First-principles data

When BaAlAsPO8 (space group P3m1, no. 156) is calculated with optB88-vdW (remark: doubtful: it includes the strain energy of another functional's geometry), the formation energy from the elements is -2.39 eV atom⁻¹. When a (100) film of PdAgF4 (about 11 Å thick ({110} on the underlying tetragonal axes), with Cl for the outermost F) is calculated with r2SCAN, the theoretical band gap is 0.00 eV. We ran HISS on the CaPd4In2(101) surface (space group I4/mcm, no. 140) (11.6-Å-thick slab) (remark: doubtful: it includes the strain energy of another functional's geometry) and found that its surface energy σ is 1.13 J/m^2. We ran PBEsol on Ti3Ta2NbRu6 (space group P4mm, no. 99) and found that its density of states within about 0.4 eV of the Fermi energy is 0.940 states/eV per atom. We ran MACE-MPA-0 (machine-learned potential) on Sr3Cu2O5 (space group Immm, no. 71) (remark: without LO-TO splitting) and found that its top zone-centre optical mode is 476 cm-1. When the Sn_Sb defect in Sc4AsSbBi2 (space group P2/m, no. 10) (1-in-4 replacement) is calculated with HSE06, the density of states within about 0.4 eV of the Fermi energy is 0.162 states/eV per atom. We ran HSE06 on a (100) film of Fe4Pt2Pd2Ni (about 11 Å thick (on the ordered crystal's own axes), with Ag for the outermost Pd) (remark: doubtful) and found that its density of states within about 0.2 eV of the Fermi energy is 0.286 states/eV per atom and its spin polarization near the Fermi level is -25.75 %. When Ge4Se7O (space group P1, no. 1) is calculated with HSE06, the average volume per atom is 27.3 Å³ per atom.